Relaxed structures from a DFT study of Na at the coincidence interface of Cu(111) with bcc Ta(110)

They can include metastable forms and reference structures, such as a clean host or a free molecule. Learned potentials proposed many of the starting structures, and made any amorphous part.

A periodic cell (Cu97NaTa40), relaxed in r2SCAN with the first 24 atoms held:
138
Lattice="7.5846 4.379 0 -2.5282 8.7579 0 0.9129 1.7468 23.9855" pbc="T T T"
Ta 0.338 3.872 20.048
Ta 3.619 4.77 20.002
Ta 6.896 5.652 20.015
Ta 4.634 7.392 20.05
Ta -0.975 8.268 20.037
Ta 0.043 10.903 19.997
Ta 3.338 11.817 20.033
Ta 1.357 6.507 20.109
Ta 2.33 9.189 20.098
Ta 5.619 10.016 20.083
Cu 1.108 2.26 22.237
Cu 2.27 4.449 22.222
Cu 5.094 4.63 22.236
Cu 1.385 11.192 22.22
Cu 3.554 6.615 22.31
Cu 6.22 6.824 22.319
Cu 0.084 9.008 22.298
Cu 5.026 13.202 22.303
Cu 4.904 8.844 22.408
Cu 3.815 10.988 22.425
Cu 6.289 11.154 22.401
Cu 7.389 9.021 22.455
Cu 1.112 6.769 22.619
Cu 2.482 8.844 22.604
Cu 2.835 2.1 0.327
Cu 0.276 2.053 0.409
Cu 6.617 4.247 0.388
Cu 4.091 4.257 0.398
Cu -0.941 8.683 0.366
Cu 2.835 10.823 0.408
Cu 5.383 10.851 0.445
Cu 1.548 4.219 0.496
Cu 2.833 6.391 0.549
Cu 5.338 6.427 0.504
Cu 4.105 8.609 0.507
Cu 1.563 8.659 0.498
Cu -1.003 4.249 0.591
Cu 0.275 6.469 0.597
Cu 1.607 1.364 2.452
Cu 2.865 3.531 2.485
Cu 5.395 3.539 2.471
Cu 6.655 5.719 2.504
Cu 1.589 10.12 2.49
Cu 4.11 10.103 2.506
Cu 5.396 12.31 2.474
Cu 0.313 3.52 2.551
Cu -0.972 5.724 2.596
Cu 1.566 5.703 2.58
Cu 4.114 5.702 2.551
Cu 0.31 7.935 2.553
Cu 2.829 7.899 2.553
Cu 5.35 7.892 2.588
Cu 0.367 0.63 4.54
Cu 1.613 2.817 4.549
Cu 4.151 2.817 4.541
Cu 4.151 11.569 4.542
Cu 0.314 4.992 4.634
Cu 2.862 4.983 4.585
Cu 5.412 5 4.563
Cu -0.926 7.197 4.611
Cu 1.582 7.174 4.622
Cu 4.108 7.17 4.618
Cu 6.651 7.186 4.603
Cu 0.347 9.39 4.569
Cu 2.863 9.367 4.573
Cu 5.372 9.368 4.627
Cu 0.37 2.098 6.602
Cu 2.884 2.103 6.59
Cu 1.605 4.279 6.643
Cu 4.162 4.277 6.608
Cu 6.71 4.276 6.583
Cu 1.614 8.636 6.647
Cu 2.904 10.827 6.586
Cu 2.864 6.419 6.659
Cu 0.344 6.457 6.724
Cu 5.403 6.468 6.654
Cu 4.137 8.629 6.676
Cu -0.891 8.658 6.659
Cu 6.652 8.653 6.706
Cu 5.428 10.84 6.656
Cu 2.889 3.593 8.645
Cu 6.726 5.744 8.611
Cu 1.608 10.135 8.604
Cu 2.936 12.278 8.584
Cu 1.628 1.385 8.677
Cu 0.385 3.553 8.702
Cu 4.179 5.746 8.723
Cu 2.897 7.837 8.673
Cu 4.191 10.099 8.681
Cu 5.431 12.29 8.708
Cu -0.884 5.744 8.822
Cu 1.634 5.721 8.816
Cu 0.393 7.938 8.798
Cu 5.425 7.941 8.826
Cu 5.551 4.944 10.59
Cu 1.65 11.684 10.577
Cu 1.765 2.883 10.8
Cu 6.861 7.076 10.755
Na 2.801 9.227 10.784
Cu 0.265 9.507 10.776
Cu 4.099 11.522 10.798
Cu 5.42 13.721 10.759
Cu 0.399 4.856 10.88
Cu 3.069 5.111 10.915
Cu -0.939 7.289 10.879
Cu 1.461 7.012 11.002
Cu 4.442 7.164 11.025
Cu 5.548 9.46 10.995
Ta 0.924 1.721 13.101
Ta 5.193 5.2 13.102
Ta 1.646 11.295 13.102
Ta 5 12.213 13.132
Ta 1.923 4.338 13.158
Ta -0.333 6.066 13.178
Ta 2.95 6.952 13.217
Ta 6.201 7.848 13.156
Ta 0.652 8.65 13.195
Ta 3.997 9.596 13.282
Ta 0.299 3.891 15.442
Ta 3.59 4.755 15.421
Ta 6.872 5.65 15.399
Ta -0.975 8.266 15.449
Ta 0.044 10.886 15.409
Ta 3.332 11.78 15.416
Ta 1.315 6.518 15.485
Ta 4.597 7.389 15.477
Ta 2.325 9.146 15.488
Ta 5.614 10.024 15.489
Ta 0.944 1.704 17.723
Ta 1.956 4.336 17.738
Ta 5.238 5.208 17.717
Ta 1.693 11.339 17.729
Ta -0.321 6.074 17.805
Ta 2.962 6.967 17.793
Ta 6.249 7.83 17.77
Ta 0.689 8.707 17.779
Ta 3.97 9.599 17.805
Ta 4.989 12.219 17.751

A periodic cell (Cu97NaTa40), relaxed in r2SCAN with the first 24 atoms held:
138
Lattice="7.5846 4.379 0 -2.5282 8.7579 0 0.9129 1.7468 23.9855" pbc="T T T"
Ta 0.338 3.872 20.048
Ta 3.619 4.77 20.002
Ta 6.896 5.652 20.015
Ta 4.634 7.392 20.05
Ta -0.975 8.268 20.037
Ta 0.043 10.903 19.997
Ta 3.338 11.817 20.033
Ta 1.357 6.507 20.109
Ta 2.33 9.189 20.098
Ta 5.619 10.016 20.083
Cu 1.108 2.26 22.237
Cu 2.27 4.449 22.222
Cu 5.094 4.63 22.236
Cu 1.385 11.192 22.22
Cu 3.554 6.615 22.31
Cu 6.22 6.824 22.319
Cu 0.084 9.008 22.298
Cu 5.026 13.202 22.303
Cu 4.904 8.844 22.408
Cu 3.815 10.988 22.425
Cu 6.289 11.154 22.401
Cu 7.389 9.021 22.455
Cu 1.112 6.769 22.619
Cu 2.482 8.844 22.604
Cu 2.818 2.086 0.333
Cu 0.261 2.04 0.407
Cu 4.076 4.244 0.395
Cu 6.601 4.232 0.386
Cu -0.961 8.668 0.371
Cu 2.816 10.808 0.411
Cu 1.532 4.205 0.496
Cu 2.814 6.376 0.549
Cu 5.322 6.415 0.5
Cu 1.54 8.646 0.501
Cu 4.085 8.592 0.505
Cu 5.363 10.835 0.451
Cu -1.019 4.238 0.59
Cu 0.257 6.457 0.602
Cu 1.576 1.338 2.456
Cu 0.287 3.496 2.546
Cu 2.843 3.513 2.483
Cu 5.365 3.512 2.47
Cu 4.083 5.68 2.547
Cu 6.627 5.693 2.495
Cu 1.554 10.095 2.503
Cu 4.073 10.067 2.508
Cu 5.362 12.28 2.478
Cu -1.007 5.697 2.604
Cu 1.535 5.679 2.585
Cu 0.27 7.908 2.569
Cu 2.788 7.877 2.551
Cu 5.318 7.867 2.584
Cu 0.322 0.588 4.534
Cu 1.599 2.79 4.531
Cu 5.368 4.963 4.548
Cu 4.101 11.504 4.529
Cu 4.112 2.784 4.554
Cu 0.27 4.951 4.635
Cu 2.824 4.962 4.599
Cu -0.989 7.15 4.637
Cu 1.525 7.139 4.633
Cu 4.039 7.149 4.601
Cu 6.612 7.149 4.582
Cu 2.806 9.325 4.593
Cu 5.32 9.319 4.647
Cu 0.294 9.35 4.593
Cu 0.366 2.072 6.538
Cu 6.644 4.171 6.531
Cu 2.863 2.055 6.619
Cu 1.567 4.244 6.642
Cu 4.124 4.254 6.623
Cu 5.308 6.446 6.575
Cu 2.841 10.761 6.612
Cu 0.271 6.402 6.717
Cu 2.792 6.415 6.699
Cu -0.982 8.609 6.687
Cu 1.545 8.58 6.681
Cu 4.053 8.585 6.73
Cu 6.602 8.576 6.709
Cu 5.341 10.757 6.706
Cu 2.836 3.556 8.648
Na 6.661 5.689 8.613
Cu 2.826 12.166 8.602
Cu 0.359 3.561 8.72
Cu 4.05 5.728 8.72
Cu 1.587 10.001 8.685
Cu -0.885 10.101 8.675
Cu -0.947 5.667 8.814
Cu 1.559 5.706 8.816
Cu 0.294 7.857 8.782
Cu 5.343 7.942 8.805
Cu 4.065 10.03 8.825
Cu 5.367 12.162 8.756
Cu 2.818 7.849 8.872
Cu 5.391 4.831 10.643
Cu 1.518 11.526 10.579
Cu 1.641 2.823 10.78
Cu 6.749 7.047 10.825
Cu 0.199 9.412 10.758
Cu 0.328 4.857 10.903
Cu 2.987 5.05 10.89
Cu -1.01 7.211 10.881
Cu 3.954 11.427 10.893
Cu 5.34 13.647 10.853
Cu 1.455 7.053 10.977
Cu 4.295 7.201 10.957
Cu 2.65 9.239 10.985
Cu 5.434 9.406 10.953
Ta 0.949 1.731 13.126
Ta 5.245 5.278 13.113
Ta 1.741 11.344 13.093
Ta 1.926 4.348 13.157
Ta -0.313 6.112 13.186
Ta 2.95 6.97 13.197
Ta 6.242 7.903 13.179
Ta 0.73 8.704 13.164
Ta 3.992 9.601 13.199
Ta 5.004 12.231 13.165
Ta 0.321 3.915 15.45
Ta 3.607 4.778 15.419
Ta 6.893 5.673 15.412
Ta -0.946 8.286 15.444
Ta 0.074 10.908 15.4
Ta 3.349 11.8 15.426
Ta 1.334 6.537 15.483
Ta 4.608 7.41 15.47
Ta 2.346 9.168 15.477
Ta 5.621 10.043 15.478
Ta 0.956 1.712 17.723
Ta 1.964 4.345 17.739
Ta 5.245 5.219 17.724
Ta 1.702 11.347 17.724
Ta -0.311 6.086 17.802
Ta 2.967 6.978 17.789
Ta 6.259 7.841 17.767
Ta 0.698 8.716 17.776
Ta 3.979 9.605 17.796
Ta 4.998 12.226 17.751

A slab (Cu98NaTa40), relaxed in r2SCAN with the first 24 atoms held:
139
Lattice="7.5846 4.379 0 -2.5282 8.7579 0 0 0 34.55" pbc="T T F"
Ta 2.571 2.145 13.294
Ta 0.338 3.872 13.345
Ta 3.619 4.77 13.299
Ta 6.896 5.652 13.312
Ta 4.634 7.392 13.348
Ta -0.975 8.268 13.334
Ta 3.338 11.817 13.331
Ta 1.357 6.507 13.406
Ta 2.33 9.189 13.396
Ta 5.619 10.016 13.38
Cu 1.108 2.26 15.534
Cu 3.913 2.434 15.518
Cu 2.27 4.449 15.52
Cu 5.094 4.63 15.534
Cu 7.554 4.444 15.601
Cu 3.554 6.615 15.607
Cu 6.22 6.824 15.617
Cu 0.084 9.008 15.596
Cu -1.296 6.775 15.698
Cu 4.904 8.844 15.705
Cu 3.815 10.988 15.722
Cu -0.196 4.642 15.753
Cu 1.112 6.769 15.916
Cu 2.482 8.844 15.901
Ta 0.951 1.711 6.494
Ta 4.236 2.576 6.497
Ta 1.959 4.341 6.498
Ta 5.245 5.207 6.495
Ta -0.32 6.086 6.509
Ta 2.972 6.966 6.508
Ta 6.254 7.838 6.503
Ta 0.695 8.709 6.507
Ta 3.988 9.589 6.51
Ta 4.999 12.216 6.502
Ta 2.593 2.144 8.711
Ta 0.313 3.9 8.725
Ta 3.601 4.774 8.712
Ta 6.89 5.649 8.712
Ta 1.326 6.525 8.743
Ta 4.612 7.402 8.733
Ta -0.944 8.272 8.731
Ta 2.342 9.149 8.742
Ta 5.626 10.026 8.744
Ta 3.355 11.776 8.721
Ta 0.956 1.706 11.03
Ta 4.232 2.578 11.036
Ta 1.962 4.342 11.04
Ta 5.24 5.212 11.033
Ta -0.312 6.076 11.094
Ta 2.966 6.973 11.076
Ta 6.252 7.835 11.064
Ta 0.702 8.704 11.075
Ta 3.981 9.598 11.086
Ta 5.001 12.217 11.054
Cu 3.727 3.844 17.623
Cu -0.076 1.616 17.683
Cu 2.478 1.669 17.659
Cu 1.169 3.799 17.703
Cu 6.257 3.814 17.702
Cu 4.983 6.002 17.691
Cu -1.31 8.218 17.736
Cu 2.443 5.965 17.789
Cu 3.729 8.14 17.841
Cu 6.231 8.174 17.793
Cu 2.458 10.406 17.787
Cu 5.001 10.359 17.797
Cu -0.107 5.995 17.875
Cu 1.171 8.216 17.881
Cu 1.208 0.914 19.777
Cu -0.059 3.081 19.808
Cu 2.475 3.102 19.759
Cu 4.99 3.107 19.792
Cu 1.191 5.26 19.85
Cu 3.737 5.274 19.795
Cu 6.265 5.282 19.78
Cu 3.711 9.649 19.849
Cu 1.184 9.678 19.843
Cu 4.985 11.851 19.807
Cu -1.354 5.257 19.88
Cu 2.447 7.448 19.873
Cu 4.99 7.445 19.853
Cu -0.093 7.466 19.878
Cu 1.209 2.37 21.859
Cu 3.728 2.375 21.869
Cu -0.075 4.545 21.909
Cu 2.467 4.552 21.872
Cu 5 4.562 21.862
Cu 7.526 4.561 21.863
Cu -1.351 6.74 21.915
Cu 1.181 6.733 21.918
Cu 3.722 6.734 21.903
Cu 6.263 6.741 21.887
Cu -0.075 8.936 21.897
Cu 2.448 8.926 21.908
Cu 4.973 8.922 21.921
Cu 3.72 11.125 21.881
Cu -0.055 1.634 23.943
Cu 2.465 1.631 23.941
Cu 1.198 3.818 23.944
Cu 3.732 3.823 23.927
Cu 6.261 3.825 23.934
Cu 4.996 6.01 23.947
Cu 2.459 10.385 23.947
Cu -0.082 6.005 23.975
Cu 2.455 6.004 23.956
Cu -1.335 8.2 23.966
Cu 1.188 8.191 23.972
Cu 3.715 8.19 23.977
Cu 6.249 8.193 23.974
Cu 4.977 10.385 23.974
Cu 1.201 0.908 26.022
Cu -0.063 3.092 26.024
Cu 2.463 3.093 25.985
Cu 4.992 3.093 25.981
Cu -1.342 5.278 26.037
Cu 1.189 5.281 26.013
Cu 3.725 5.283 25.988
Cu 6.262 5.286 25.999
Cu -0.075 7.469 26.036
Cu 2.455 7.463 26.036
Cu 4.984 7.465 26.033
Cu 1.195 9.656 26.01
Cu 3.714 9.66 26.032
Cu 4.981 11.852 26.026
Cu 3.726 2.364 28.026
Cu 2.46 4.554 28.029
Cu 4.994 4.557 28.02
Cu 1.212 2.374 28.075
Cu -0.068 4.553 28.074
Cu 7.515 4.561 28.067
Cu -1.341 6.745 28.076
Cu 1.193 6.737 28.08
Cu 3.723 6.726 28.084
Cu 6.255 6.741 28.07
Cu -0.067 8.936 28.074
Cu 2.455 8.931 28.078
Cu 4.98 8.93 28.076
Cu 3.708 11.132 28.079
Na 3.764 3.836 30.484

A slab (Cu98NaTa40), relaxed in r2SCAN with the first 24 atoms held:
139
Lattice="7.5846 4.379 0 -2.5282 8.7579 0 0 0 34.55" pbc="T T F"
Ta 2.571 2.145 13.294
Ta 0.338 3.872 13.345
Ta 3.619 4.77 13.299
Ta 6.896 5.652 13.312
Ta 4.634 7.392 13.348
Ta -0.975 8.268 13.334
Ta 3.338 11.817 13.331
Ta 1.357 6.507 13.406
Ta 2.33 9.189 13.396
Ta 5.619 10.016 13.38
Cu 1.108 2.26 15.534
Cu 3.913 2.434 15.518
Cu 2.27 4.449 15.52
Cu 5.094 4.63 15.534
Cu 7.554 4.444 15.601
Cu 3.554 6.615 15.607
Cu 6.22 6.824 15.617
Cu 0.084 9.008 15.596
Cu -1.296 6.775 15.698
Cu 4.904 8.844 15.705
Cu 3.815 10.988 15.722
Cu -0.196 4.642 15.753
Cu 1.112 6.769 15.916
Cu 2.482 8.844 15.901
Ta 0.95 1.711 6.494
Ta 4.236 2.576 6.497
Ta 1.959 4.341 6.498
Ta 5.245 5.207 6.495
Ta -0.32 6.086 6.509
Ta 2.972 6.966 6.508
Ta 6.254 7.838 6.503
Ta 0.695 8.709 6.507
Ta 3.988 9.589 6.51
Ta 4.999 12.216 6.502
Ta 2.593 2.144 8.711
Ta 0.313 3.9 8.725
Ta 3.601 4.774 8.712
Ta 6.89 5.649 8.712
Ta 1.326 6.525 8.743
Ta 4.612 7.402 8.733
Ta -0.944 8.272 8.731
Ta 2.342 9.149 8.742
Ta 5.626 10.026 8.744
Ta 3.355 11.776 8.721
Ta 0.956 1.706 11.03
Ta 4.232 2.578 11.037
Ta 1.962 4.342 11.039
Ta 5.24 5.212 11.033
Ta -0.312 6.076 11.094
Ta 2.966 6.973 11.076
Ta 6.252 7.835 11.064
Ta 0.702 8.704 11.075
Ta 3.981 9.598 11.086
Ta 5.002 12.217 11.054
Cu 3.727 3.844 17.624
Cu -0.076 1.615 17.682
Cu 2.478 1.669 17.659
Cu 1.169 3.799 17.703
Cu 6.257 3.813 17.702
Cu 4.982 6.002 17.691
Cu -1.31 8.218 17.735
Cu 2.443 5.965 17.79
Cu 3.728 8.14 17.841
Cu 6.231 8.173 17.793
Cu 2.458 10.406 17.787
Cu 5 10.359 17.796
Cu -0.107 5.994 17.875
Cu 1.171 8.216 17.881
Cu 1.208 0.913 19.776
Cu -0.06 3.08 19.808
Cu 2.475 3.102 19.759
Cu 4.99 3.108 19.793
Cu 1.191 5.259 19.849
Cu 3.737 5.274 19.796
Cu 6.264 5.282 19.78
Cu 1.185 9.678 19.843
Cu 4.984 11.851 19.807
Cu -1.355 5.257 19.878
Cu 2.447 7.448 19.875
Cu 4.989 7.445 19.853
Cu -0.092 7.465 19.877
Cu 3.71 9.65 19.85
Cu 1.208 2.368 21.856
Cu 3.728 2.376 21.869
Cu -0.076 4.545 21.905
Cu 2.468 4.552 21.872
Cu 5.001 4.562 21.866
Cu 7.524 4.559 21.863
Cu -1.351 6.737 21.913
Cu 1.182 6.732 21.919
Cu 3.722 6.733 21.906
Cu 6.261 6.74 21.887
Cu -0.076 8.934 21.893
Cu 2.448 8.928 21.91
Cu 4.971 8.922 21.919
Cu 3.72 11.126 21.885
Cu -0.06 1.63 23.941
Cu 2.464 1.629 23.933
Cu 1.197 3.818 23.936
Cu 3.735 3.825 23.931
Cu 6.26 3.825 23.945
Cu -0.081 6.003 23.974
Cu 2.458 6.002 23.961
Cu 4.996 6.008 23.957
Cu -1.335 8.196 23.96
Cu 1.187 8.19 23.97
Cu 3.714 8.191 23.977
Cu 6.245 8.195 23.968
Cu 2.458 10.389 23.952
Cu 4.977 10.385 23.975
Cu 1.199 0.901 26.003
Cu -0.069 3.094 26.005
Cu 2.463 3.093 25.969
Cu 4.992 3.098 26
Cu -1.338 5.278 26.038
Cu 1.189 5.277 26.012
Cu 3.729 5.28 26.007
Cu 6.257 5.283 26.021
Cu -0.074 7.47 26.037
Cu 2.453 7.463 26.034
Cu 4.984 7.468 26.032
Cu 1.191 9.657 26.007
Cu 3.713 9.659 26.031
Cu 4.985 11.851 26.027
Cu 1.197 2.365 28.027
Cu 3.725 2.365 28.024
Cu 2.46 4.554 28.029
Cu -0.06 4.546 28.083
Cu 4.979 4.549 28.074
Cu 7.519 4.558 28.069
Cu -1.335 6.743 28.078
Cu 1.191 6.738 28.08
Cu 3.721 6.737 28.075
Cu 6.256 6.743 28.07
Cu -0.07 8.945 28.082
Cu 2.451 8.934 28.075
Cu 4.984 8.931 28.076
Cu 3.717 11.126 28.07
Na 2.479 3.09 30.486

A slab (Cu98NaTa40), relaxed in r2SCAN with the first 24 atoms held:
139
Lattice="7.5846 4.379 0 -2.5282 8.7579 0 0 0 34.55" pbc="T T F"
Ta 2.571 2.145 13.294
Ta 0.338 3.872 13.345
Ta 3.619 4.77 13.299
Ta 6.896 5.652 13.312
Ta 4.634 7.392 13.348
Ta -0.975 8.268 13.334
Ta 3.338 11.817 13.331
Ta 1.357 6.507 13.406
Ta 2.33 9.189 13.396
Ta 5.619 10.016 13.38
Cu 1.108 2.26 15.534
Cu 3.913 2.434 15.518
Cu 2.27 4.449 15.52
Cu 5.094 4.63 15.534
Cu 7.554 4.444 15.601
Cu 3.554 6.615 15.607
Cu 6.22 6.824 15.617
Cu 0.084 9.008 15.596
Cu -1.296 6.775 15.698
Cu 4.904 8.844 15.705
Cu 3.815 10.988 15.722
Cu -0.196 4.642 15.753
Cu 1.112 6.769 15.916
Cu 2.482 8.844 15.901
Na 1.31 6.55 3.672
Ta 0.955 1.714 6.483
Ta 4.23 2.572 6.487
Ta 1.951 4.358 6.488
Ta 5.242 5.214 6.479
Ta -0.334 6.081 6.517
Ta 2.985 6.97 6.514
Ta 6.253 7.845 6.479
Ta 0.701 8.694 6.496
Ta 3.987 9.582 6.486
Ta 5 12.21 6.485
Ta 2.593 2.144 8.71
Ta 0.309 3.901 8.726
Ta 3.603 4.775 8.711
Ta 6.892 5.65 8.707
Ta 4.622 7.404 8.746
Ta -0.947 8.272 8.73
Ta 2.344 9.15 8.743
Ta 3.353 11.777 8.716
Ta 1.326 6.526 8.754
Ta 5.615 10.025 8.757
Ta 0.955 1.706 11.026
Ta 4.232 2.579 11.033
Ta 1.962 4.342 11.039
Ta 5.241 5.212 11.031
Ta -0.312 6.077 11.096
Ta 2.966 6.973 11.078
Ta 6.254 7.836 11.064
Ta 0.701 8.705 11.074
Ta 3.98 9.598 11.087
Ta 5 12.217 11.052
Cu 3.726 3.844 17.624
Cu -0.077 1.615 17.683
Cu 2.477 1.67 17.659
Cu 1.169 3.799 17.703
Cu 6.256 3.814 17.701
Cu 4.982 6.001 17.69
Cu -1.31 8.219 17.735
Cu 2.443 5.965 17.789
Cu 3.728 8.139 17.84
Cu 6.231 8.173 17.793
Cu 2.457 10.407 17.786
Cu 5.001 10.359 17.796
Cu -0.106 5.995 17.875
Cu 1.171 8.217 17.88
Cu 1.206 0.914 19.777
Cu -0.061 3.08 19.808
Cu 2.473 3.102 19.762
Cu 4.987 3.107 19.793
Cu 1.191 5.259 19.85
Cu 3.735 5.273 19.796
Cu 6.262 5.281 19.781
Cu 1.183 9.68 19.843
Cu 3.709 9.65 19.846
Cu 4.983 11.851 19.805
Cu -1.354 5.256 19.876
Cu 2.447 7.449 19.872
Cu 4.989 7.444 19.85
Cu -0.092 7.467 19.876
Cu 1.206 2.369 21.861
Cu 3.725 2.378 21.874
Cu -0.074 4.544 21.905
Cu 2.466 4.552 21.877
Cu 4.995 4.56 21.868
Cu 7.521 4.559 21.861
Cu -1.351 6.739 21.907
Cu 1.182 6.734 21.916
Cu 3.72 6.733 21.902
Cu 6.258 6.739 21.885
Cu -0.078 8.939 21.894
Cu 2.446 8.931 21.906
Cu 4.972 8.922 21.911
Cu 3.717 11.126 21.88
Cu -0.063 1.63 23.939
Cu 2.461 1.634 23.946
Cu 1.198 3.817 23.949
Cu 3.727 3.822 23.945
Cu 6.254 3.822 23.94
Cu -0.08 6.003 23.968
Cu 2.455 6.003 23.96
Cu 4.989 6.006 23.952
Cu -1.338 8.199 23.954
Cu 1.185 8.196 23.965
Cu 3.713 8.192 23.965
Cu 6.246 8.193 23.962
Cu 2.455 10.39 23.952
Cu 4.976 10.384 23.962
Cu 1.193 0.904 26.007
Cu -0.071 3.091 26.009
Cu 2.459 3.094 26.008
Cu 4.986 3.094 26.006
Cu -1.342 5.278 26.02
Cu 1.189 5.279 26.016
Cu 3.72 5.282 26.012
Cu 6.252 5.282 26.005
Cu -0.078 7.47 26.02
Cu 2.45 7.468 26.02
Cu 4.981 7.469 26.017
Cu 1.19 9.661 26.013
Cu 3.714 9.659 26.017
Cu 4.981 11.85 26.011
Cu 1.192 2.366 28.049
Cu 4.984 4.555 28.049
Cu 7.512 4.555 28.05
Cu 3.719 2.366 28.051
Cu -0.076 4.553 28.057
Cu 2.455 4.554 28.053
Cu -1.34 6.743 28.059
Cu 1.187 6.743 28.061
Cu 3.717 6.743 28.058
Cu 6.247 6.744 28.052
Cu -0.074 8.934 28.056
Cu 2.452 8.933 28.059
Cu 4.979 8.932 28.06
Cu 3.717 11.123 28.054

A slab (Cu97NaTa40), relaxed in r2SCAN with the first 24 atoms held:
138
Lattice="7.5846 4.379 0 -2.5282 8.7579 0 0 0 34.55" pbc="T T F"
Ta 2.571 2.145 13.294
Ta 0.338 3.872 13.345
Ta 3.619 4.77 13.299
Ta 6.896 5.652 13.312
Ta 4.634 7.392 13.348
Ta -0.975 8.268 13.334
Ta 3.338 11.817 13.331
Ta 1.357 6.507 13.406
Ta 2.33 9.189 13.396
Ta 5.619 10.016 13.38
Cu 1.108 2.26 15.534
Cu 3.913 2.434 15.518
Cu 2.27 4.449 15.52
Cu 5.094 4.63 15.534
Cu 7.554 4.444 15.601
Cu 3.554 6.615 15.607
Cu 6.22 6.824 15.617
Cu 0.084 9.008 15.596
Cu -1.296 6.775 15.698
Cu 4.904 8.844 15.705
Cu 3.815 10.988 15.722
Cu -0.196 4.642 15.753
Cu 1.112 6.769 15.916
Cu 2.482 8.844 15.901
Ta 0.951 1.71 6.495
Ta 4.236 2.574 6.499
Ta 1.959 4.34 6.5
Ta 5.245 5.205 6.496
Ta -0.32 6.085 6.51
Ta 2.972 6.965 6.51
Ta 6.254 7.837 6.503
Ta 0.694 8.708 6.508
Ta 3.989 9.588 6.512
Ta 5 12.216 6.502
Ta 2.593 2.143 8.711
Ta 0.313 3.899 8.725
Ta 3.602 4.773 8.713
Ta 6.89 5.648 8.712
Ta 1.326 6.524 8.744
Ta 4.612 7.402 8.734
Ta -0.944 8.271 8.732
Ta 2.341 9.148 8.743
Ta 5.627 10.026 8.745
Ta 3.355 11.775 8.722
Ta 0.956 1.706 11.03
Ta 4.231 2.578 11.037
Ta 1.962 4.342 11.04
Ta 5.241 5.212 11.033
Ta -0.312 6.076 11.094
Ta 2.966 6.973 11.077
Ta 6.252 7.835 11.064
Ta 0.701 8.704 11.075
Ta 3.981 9.597 11.087
Ta 5.002 12.216 11.054
Cu 3.726 3.843 17.623
Cu -0.077 1.616 17.686
Cu 2.476 1.67 17.66
Cu 1.168 3.8 17.703
Cu 6.256 3.814 17.704
Cu 4.982 6.001 17.692
Cu -1.31 8.219 17.737
Cu 2.443 5.965 17.791
Cu 3.728 8.139 17.841
Cu 6.231 8.174 17.795
Cu 2.457 10.408 17.787
Cu 5.001 10.36 17.796
Cu -0.106 5.996 17.876
Cu 1.172 8.218 17.879
Cu 1.205 0.915 19.783
Cu -0.062 3.081 19.814
Cu 2.469 3.104 19.759
Cu 4.988 3.108 19.795
Cu 3.736 5.268 19.795
Cu 6.262 5.281 19.787
Cu 1.182 9.679 19.843
Cu 3.71 9.651 19.846
Cu 4.985 11.853 19.808
Cu -1.353 5.258 19.878
Cu 1.19 5.261 19.856
Cu 2.447 7.449 19.874
Cu 4.99 7.444 19.852
Cu -0.087 7.471 19.874
Cu 1.201 2.369 21.867
Cu 3.713 2.383 21.86
Cu -0.079 4.545 21.916
Cu 2.462 4.55 21.882
Cu 4.997 4.554 21.878
Cu 7.519 4.557 21.874
Cu -1.338 6.747 21.897
Cu 1.184 6.738 21.926
Cu 3.721 6.718 21.89
Cu 6.255 6.74 21.896
Cu -0.075 8.94 21.904
Cu 2.447 8.929 21.904
Cu 4.972 8.921 21.912
Cu 3.72 11.126 21.881
Cu -0.07 1.629 23.948
Cu 3.714 8.157 23.936
Cu 2.424 10.408 23.921
Cu 5.006 10.4 23.935
Cu 2.452 1.638 23.952
Cu 1.19 3.815 23.956
Cu 3.718 3.824 23.951
Cu 6.254 3.8 23.968
Cu -0.072 6.007 23.977
Cu 2.453 5.997 23.965
Cu 4.991 5.994 23.959
Cu -1.33 8.202 23.964
Cu 1.201 8.208 23.991
Cu 6.229 8.2 23.989
Cu 1.181 0.926 26.023
Cu -0.064 3.081 26.027
Cu 2.46 3.101 26.022
Cu 4.952 3.156 26.034
Cu 1.199 5.254 26.03
Cu 3.712 5.303 26.028
Cu 6.26 5.271 26.024
Cu 2.405 7.418 26.048
Cu 5.021 7.416 26.046
Cu -0.085 7.465 26.04
Cu 1.117 9.659 26.04
Cu 5.012 11.904 26.042
Cu -1.275 5.267 26.052
Na 3.71 9.659 26.123
Cu 1.205 2.366 28.074
Cu 3.744 2.354 28.066
Cu -0.06 4.545 28.091
Cu 2.465 4.554 28.073
Cu 4.981 4.576 28.077
Cu 7.515 4.566 28.087
Cu -1.368 6.726 28.08
Cu 1.172 6.729 28.088
Cu 6.262 6.741 28.086
Cu 3.715 6.775 28.074
Cu -0.09 8.924 28.084
Cu 2.41 8.911 28.243
Cu 5.016 8.911 28.243
Cu 3.714 11.168 28.239
